Within HSE06, wurtzite GaN co-doped with Zn (8.33% of cation sites) and Si (8.33% of cation sites) (zero stress, one Ga40Zn4Si4N48 special quasirandom structure (SQS), single-domain) (remark: not checked against measurements) is found to have a piezoelectric constant e33 of 0.71 C/m², a piezoelectric constant e31 of -0.42 C/m², a piezoelectric constant e15 of -0.28 C/m² and a piezoelectric constant e31,f of a clamped film of -0.60 C/m².
Y-doped polar orthorhombic HfO2 (Pca2₁) with Y on 6.25% of cation sites and charge-compensating vacancies on 1.56% of O sites ((111) film with ε_xx = ε_yy = +2% in the film plane, one quasirandom Hf30Y2O63 supercell, monodomain, index 1 for the long axis, index 3 for the polarization direction relative to fluorite) was studied in LDA (remark: not checked against measurements), where its piezoelectric constant e33 equals -1.24 C/m², its piezoelectric constant e31 equals -1.58 C/m², its piezoelectric constant e32 equals -1.44 C/m², its piezoelectric constant e15 equals -0.21 C/m² and its piezoelectric constant e24 equals 0.74 C/m².
Within r²SCAN, La-doped polar orthorhombic Hf0.5Zr0.5O2 (Pca2₁) with La on 6.25% of cation sites and charge-compensating vacancies on 1.56% of O sites ((111) film with ε_xx = ε_yy = +1% in the film plane, one quasirandom Hf15Zr15La2O63 supercell, monodomain, index 1 for the long axis, index 3 for the polarization direction relative to fluorite) (remark: not checked against measurements) is found to have a piezoelectric constant e33 of -1.33 C/m², a piezoelectric constant e31 of -2.38 C/m², a piezoelectric constant e32 of -1.88 C/m², a piezoelectric constant e15 of -0.43 C/m² and a piezoelectric constant e24 of 0.60 C/m².
Within r²SCAN, Y-doped polar orthorhombic Hf0.5Zr0.5O2 (Pca2₁) with Y on 6.25% of cation sites and charge-compensating vacancies on 1.56% of O sites ((111) film with ε_xx = ε_yy = +1% in the film plane, one quasirandom Hf15Zr15Y2O63 supercell, monodomain, index 1 for the long axis, index 3 for the polarization direction relative to fluorite) (remark: not checked against measurements) is found to have a piezoelectric constant e33 of -1.15 C/m², a piezoelectric constant e31 of -1.92 C/m², a piezoelectric constant e32 of -1.62 C/m², a piezoelectric constant e15 of -0.31 C/m² and a piezoelectric constant e24 of 0.65 C/m².
Within r²SCAN, wurtzite GaN doped with 4.17% B on the cation sites (zero stress, one Ga46B2N48 special quasirandom structure (SQS), single-domain) (remark: not checked against measurements) is found to have a piezoelectric constant e33 of 0.67 C/m², a piezoelectric constant e31 of -0.38 C/m², a piezoelectric constant e15 of -0.25 C/m² and a piezoelectric constant e31,f of a clamped film of -0.54 C/m².
Within r2SCAN+rVV10, Pca2₁ HfO2 with 6.25% Ce on the cation sites ((001) film with ε_xx = ε_yy = 0% in the film plane, one quasirandom Hf30Ce2O64 supercell, monodomain, index 1 for the long axis, index 3 for the polarization direction relative to fluorite) (remark: not checked against measurements) is found to have a piezoelectric constant e33 of -1.48 C/m², a piezoelectric constant e31 of -1.55 C/m², a piezoelectric constant e32 of -1.46 C/m², a piezoelectric constant e15 of -0.20 C/m² and a piezoelectric constant e24 of 0.64 C/m².
Within HSE06, Al-doped ferroelectric orthorhombic HfO2 (Pca2_1) with 12.5% of the cations substituted, the dopants clustered on neighboring sites and charge-compensating vacancies on 3.12% of the O sites (stress-free Hf28Al4O62 cell, monodomain, 1 = long axis, 3 = polarization direction with fluorite as the nonpolar reference) (remark: not checked against measurements) is found to have a piezoelectric constant e33 of -1.44 C/m², a piezoelectric constant e31 of -1.76 C/m², a piezoelectric constant e32 of -1.04 C/m², a piezoelectric constant e15 of -0.30 C/m² and a piezoelectric constant e24 of 0.39 C/m².
Within PBEsol, polar orthorhombic (Pca21) Hf0.5Zr0.5O2 ((111) film at -2% biaxial strain, one quasi-random Hf16Zr16O64 cell, single domain, axis 1 the long one and 3 along the polarization as counted from fluorite) (remark: not checked against measurements) is found to have a piezoelectric constant e33 of -1.85 C/m², a piezoelectric constant e31 of -1.18 C/m², a piezoelectric constant e32 of -1.68 C/m², a piezoelectric constant e15 of -0.16 C/m² and a piezoelectric constant e24 of 0.77 C/m².